DFT results

When antiperovskite Sr₃SnO (space group No. 221) is calculated with HISS, the calculated band gap is 0.32 eV.

We ran HSE on Na₂Sr₂ZnHgBi₂ (space group No. 115) (superlattice with a 3 + 3 repeat) and found that its average volume per atom is 30.6 Å^3/atom.

When cubic perovskite YAlO₃ (space group No. 221) is calculated with GGA-PBEsol, the formation energy from the elements is -3.34 eV per atom. In the lab, YAlO3 (perovskite, Pnma) shows a formation enthalpy of -3.7589 eV/atom (298 K).

We ran HSE on ZnSiAsP (space group No. 81) (superlattice with a 2 + 2 repeat) and found that its directional harmonic mean hole mass ⟨1/mh*⟩⁻¹ is 0.288 m₀.

We ran PET-MAD-S 1.6 (machine-learned potential) on RhAuIn₄ (space group No. 123) and found that its formation energy from the elements is -0.38 eV per atom.

We ran revPBE0 on AgCuCdSnS₄ (space group No. 82) and found that its strong-absorption edge at α = 10 × 10⁴ cm⁻¹ is 2.445 eV, its R at 589 nm is 22.43 %, its refractive index n (λ = 589 nm) is 2.767, its absorption index k at 589 nm is 0.280, its refractive index n (λ = 193 nm) is 2.555 and its absorption index k at 193 nm is 1.240.

When Hf₄ZrTiN₂ (space group No. 65) (superlattice with a 1 + 1 repeat) is calculated with r²SCAN, the formation energy from the elements is -0.97 eV per atom.

We ran GGA-PBEsol on TaVIr₂ (space group No. 123) (superlattice with a 2 + 2 repeat) and found that its average volume per atom is 14.5 Å^3/atom.

When WC-type RuC is calculated with r²SCAN, the formation energy from the elements is 0.56 eV per atom.

When Rb2Pt3Se2S2 (space group Fmm2) (1 + 1 superlattice) is calculated with r²SCAN, the average volume per atom is 26.6 Å^3/atom.

When MgAl2Se2S2 (space group P-4) (2 + 2 superlattice) is calculated with HSE, the formation energy from the elements is -1.23 eV per atom.

When Cs₃RbK₂As₂ (space group No. 156) is calculated with r²SCAN, the formation energy from the elements is -0.44 eV per atom.

When Zn₂SnGeAs₄ (space group No. 82) (superlattice with a 1 + 1 repeat) is calculated with PET-OMAD-S (machine-learned potential) (remark: doubtful: a label or description may not fit the structure that was computed), the bulk modulus is 61 GPa.

When Y₄CdAuZn₂ (space group No. 10) (superlattice with a 2 + 2 repeat) is calculated with r²SCAN, the average volume per atom is 23.6 Å^3/atom.

When LiRuNiGa (space group F-43m) is calculated with r²SCAN, the density of states within about 0.4 eV of the Fermi energy is 0.803 states/eV per atom.

When LuScNAs (space group No. 10) (superlattice with a 1 + 1 repeat) is calculated with r²SCAN, the average volume per atom is 16.6 Å^3/atom.

We ran GGA-PBEsol on PdPtNi₆ (space group No. 187) (superlattice with a 1 + 1 repeat) and found that its average volume per atom is 11.6 Å^3/atom.

When Sr2SbBr (space group R-3m) is calculated with mBEEF, the effective mass of electrons is 0.45 m₀.

When AgAuGa2S4 (space group P2221) (2 + 2 superlattice) is calculated with GGA-PBEsol, the formation energy from the elements is -0.45 eV per atom.

When Cu4SnGeS2Te4 (space group Pmm2) (1 + 1 superlattice) is calculated with GGA-PBEsol, the average volume per atom is 24.1 Å^3/atom.

When Li₂TiCrSe₄ (space group No. 10) is calculated with GGA-PBEsol, the average volume per atom is 18.1 Å^3/atom.

When Au₂InSn (space group No. 164) (superlattice with a 2 + 2 repeat) is calculated with r²SCAN, the density is 11.57 g/cc, the average nearest-neighbor distance is 2.826 Å, the length of lattice vector a is 4.298 Å, the c is 11.26 Å, the mean Sn–neighbor distance (6 nearest neighbors) is 2.857 Å and the mean In–neighbor distance (6 nearest neighbors) is 2.848 Å.

When Lu₂NiIrAl₄ (space group No. 38) (superlattice with a 1 + 1 repeat) is calculated with r²SCAN, the formation energy from the elements is -0.81 eV per atom.

We ran HSE on BaCa₂Zn₂In₂ (space group No. 166) and found that its calculated band gap is 0.00 eV.

We ran r²SCAN on LiCuSiS3 (space group P1) (1 + 1 superlattice) (remark: doubtful: it includes the strain energy of another functional's geometry) and found that its formation energy from the elements is -0.87 eV per atom.

We ran GGA-PBEsol on Co4Ni4N (space group Pmm2) (2 + 2 superlattice) and found that its average volume per atom is 10.0 Å^3/atom.

When Sc2Zr3Ti3P4 (space group Pmn21) (2 + 2 superlattice) is calculated with PET-OMAD-S (machine-learned potential), the formation energy from the elements is -1.13 eV per atom.

We ran PBE0 on BaCaMg₄Sb₄ (space group No. 65) (superlattice with a 1 + 1 repeat) and found that its median photon energy of the optical transitions is 4.114 eV.

When Cs2Al2BiAsH2 (space group P3m1) (2 + 2 superlattice) is calculated with TPSS, the formation energy from the elements is -0.34 eV per atom.

When LaCl₂I (space group No. 11) is calculated with SCAN+rVV10 (remark: doubtful), the effective mass of electrons is 4.25 m₀.

We ran MACE-MPA-0 (machine-learned potential) on LaNbVSi₂C (space group No. 123) (superlattice with a 2 + 2 repeat) and found that its average volume per atom is 16.7 Å^3/atom.

When CaAg2 (space group P6/mmm) is calculated with AM05, the calculated band gap is 0.00 eV.